* HeCoF3 (P4/mbm, #127), transition: Néel: r²SCAN+U fit to orders, mean field molecular-field Néel point (fit to ordered spin states) 809 K